Computed values

reaction Ru(PhEt)(chd)* + O* → Ru(cyclo[C(CH2CH2)CHCHCHCHCH])(chd)* + OH* on Ru(10-15), PhEt: ethylbenzene, chd: 1,3-cyclohexadiene; rev-vdW-DF2 (remark: the barrier may be far too high, as the path may not begin at the reactant's lowest pose); C-H distance in the transition state (breaking bond): 1.44 Å; H-O distance in the transition state (forming bond): 1.21 Å; magnitude of the transition state's imaginary frequency (rigid slab): 1428 cm-1; net Bader charge on the adsorbate in the transition state: -1.52 e; zero-point correction to the forward barrier: -0.18 eV